amorphous SiO2 with 4.1 OH per nm², reaction [C4H9O3P]H* + MoOCl4 → [C4H9O3P]MoOCl3* + HCl at a full inhibitor layer of butylphosphonic acid (bound by BuPO3H2 + OH* → PC4H10O3* + H2O; 3.4 per nm²), less one molecule per cell,, 1.45 nm² cell by HSE06-D3(BJ)//r2SCAN+rVV10 (remark: not checked against measurements; from a constrained structure, not a true saddle; one patch of a glass that a learned potential made; the products lie above the transition state; the slab has a lower form) → ETS − E(separated reactants) -0.01 eV